Computed values

According to DFT (PBE), LiLa2RuO6 (space group P21/c) (-1.5% biaxial strain in the (010) plane) has a longest distance from Ru to its first shell of neighbours of 1.982 Å and a strain normal to the (010) plane of 2.056 %.
According to DFT (PBE), Nb<sub>2</sub>WRuO<sub>8</sub> (space group Cmm2) (ε<sub>biax</sub> = +1% in the (001) plane) has a longest distance from Ru to its first shell of neighbours of 2.085 Å and a strain normal to the (001) plane of -0.839 %.
According to DFT (PBEsol), RuCuAl<sub>12</sub> (space group Amm2) has a longest distance from Ru to its first shell of neighbours of 2.642 Å.
According to r2SCAN meta-GGA, RuCo2NiSi8 (space group Pmmm) (+1.5% biaxial strain in the (001) plane) has a longest distance from Ru to its first shell of neighbours of 2.451 Å and a strain normal to the (001) plane of -1.690 %.
At the DFT (PBEsol) level, RuOS (space group Pmn2<sub>1</sub>) shows a longest distance from Ru to its first shell of neighbours of 2.272 Å.
At the DFT (PBEsol) level, diruthenium phosphide (space group Pnma) shows a longest distance from Ru to its first shell of neighbours of 2.483 Å.
At the DFT (PBE) level, RuCoPtSi<sub>6</sub> (space group Imm2) (ε<sub>biax</sub> = +0.5% in the (100) plane) shows a longest distance from Ru to its first shell of neighbours of 2.464 Å and a strain normal to the (100) plane of -0.645 %.
According to DFT (PBEsol), Sr<sub>4</sub>RuIrO<sub>8</sub> (space group C2/m) (ε<sub>biax</sub> = -1% in the (010) plane) has a longest distance from Ru to its first shell of neighbours of 2.040 Å and a strain normal to the (010) plane of 0.917 %.
According to DFT (PBE), GeRuSe4 (space group Cmmm) (at 1 GPa) has a longest distance from Ru to its first shell of neighbours of 2.496 Å and a change in volume of -1.507 %.
According to r2SCAN meta-GGA, orthorhombic ruthenium diboride (+2% uniaxial deformation along [001]) has a longest distance from Ru to its first shell of neighbours of 2.317 Å and a mean transverse strain of -0.376 %.
At the r2SCAN meta-GGA level, RuAl<sub>2</sub> (space group Fddd) (-1% uniaxial deformation along [100]) shows a longest distance from Ru to its first shell of neighbours of 2.697 Å and a mean transverse strain of 0.204 %.
At the DFT (PBEsol) level, VRuNb<sub>2</sub>O<sub>8</sub> (space group Immm) (ε<sub>biax</sub> = +2% in the (001) plane) (remark: doubtful) shows a longest distance from Ru to its first shell of neighbours of 2.068 Å and a strain normal to the (001) plane of -0.907 %.
According to DFT (PBE), SRO (space group Imma) (ε<sub>biax</sub> = -0.75% in the (001) plane) has a longest distance from Ru to its first shell of neighbours of 2.006 Å and a strain normal to the (001) plane of 0.635 %.
At the DFT (PBE) level, Zr2VRu3Si3 (space group Amm2) shows a longest distance from Ru to its first shell of neighbours of 3.040 Å.
At the DFT (PBE) level, Nb<sub>3</sub>Ru<sub>6</sub>Co<sub>2</sub>Ni (space group Pmm2) (at p = 8 GPa) shows a longest distance from Ru to its first shell of neighbours of 2.740 Å and a change in volume of -2.907 %.
According to r2SCAN meta-GGA, RuRh (space group C2) (at 4 GPa) has a longest distance from Ru to its first shell of neighbours of 2.701 Å and a change in volume of -1.233 %.
At the DFT (PBEsol) level, BaSrRu<sub>2</sub>O<sub>6</sub> (space group Amm2) (+1% uniaxial deformation along [001]) shows a longest distance from Ru to its first shell of neighbours of 2.046 Å and a mean transverse strain of -0.244 %.
According to DFT (PBEsol), Ru<sub>7</sub>Co (space group Amm2) (-0.5% uniaxial deformation along [001]) has a longest distance from Ru to its first shell of neighbours of 2.694 Å and a mean transverse strain of 0.127 %.
According to DFT (PBEsol), RuCuAl (space group Fmmm) (+0.8% uniaxial deformation along [001]) has a longest distance from Ru to its first shell of neighbours of 2.932 Å and a mean transverse strain of -0.253 %.
According to DFT (PBE), RuNbO4 (space group Cmmm) (+2.4% biaxial strain in the (001) plane) has a longest distance from Ru to its first shell of neighbours of 2.085 Å and a strain normal to the (001) plane of -2.000 %.
According to DFT (PBEsol), Zr<sub>3</sub>WRu<sub>2</sub>Si<sub>3</sub> (space group Amm2) has a longest distance from Ru to its first shell of neighbours of 3.030 Å.
According to r2SCAN meta-GGA, Mo<sub>2</sub>RuCuAl<sub>8</sub> (space group Pmm2) (ε<sub>biax</sub> = -1% in the (001) plane) has a longest distance from Ru to its first shell of neighbours of 2.754 Å and a strain normal to the (001) plane of 0.373 %.
According to DFT (PBEsol), Ru<sub>6</sub>Ge<sub>2</sub>Si (space group P-6) (+1% biaxial strain in (0001), no Poisson relaxation) (remark: doubtful) has a longest distance from Ru to its first shell of neighbours of 3.010 Å.
At the DFT (PBE) level, NbRu<sub>3</sub>O<sub>8</sub> (space group Cmmm) (-1.5% uniaxial deformation along [100]) shows a longest distance from Ru to its first shell of neighbours of 2.043 Å and a mean transverse strain of 0.659 %.
According to DFT (PBE), SrHfRu<sub>2</sub>Ge<sub>2</sub> (space group Pmn2<sub>1</sub>) (+2% uniaxial deformation along [010]) (remark: doubtful) has a longest distance from Ru to its first shell of neighbours of 3.194 Å.
At the DFT (PBEsol) level, MoRu<sub>3</sub> (space group Imm2) (+0.75% uniaxial deformation along [001]) shows a longest distance from Ru to its first shell of neighbours of 2.742 Å and a mean transverse strain of -0.191 %.
According to DFT (PBE), ruthenium tetraboride (space group Pnnm) (at p = 6 GPa) has a longest distance from Ru to its first shell of neighbours of 2.342 Å and a change in volume of -2.235 %.
According to DFT (PBE), WRuO4 (space group Cmmm) (-1.2% biaxial strain in the (001) plane) has a longest distance from Ru to its first shell of neighbours of 2.034 Å and a strain normal to the (001) plane of 1.568 %.
According to DFT (PBE), Hf3Ru2CoAs3 (space group Amm2) has a longest distance from Ru to its first shell of neighbours of 3.055 Å.
According to DFT (PBE), TiRuIr2O8 (space group Pmmm) (+2% biaxial strain in the (001) plane) has a longest distance from Ru to its first shell of neighbours of 2.008 Å and a strain normal to the (001) plane of -0.975 %.
According to DFT (PBE), RuAsP (space group Pmn2<sub>1</sub>) (-1.5% uniaxial deformation along [001]) has a longest distance from Ru to its first shell of neighbours of 2.516 Å.
At the DFT (PBEsol) level, OsRuB<sub>4</sub> (space group Pmm2) (ε<sub>biax</sub> = +1% in the (001) plane) shows a longest distance from Ru to its first shell of neighbours of 2.268 Å and a strain normal to the (001) plane of -0.399 %.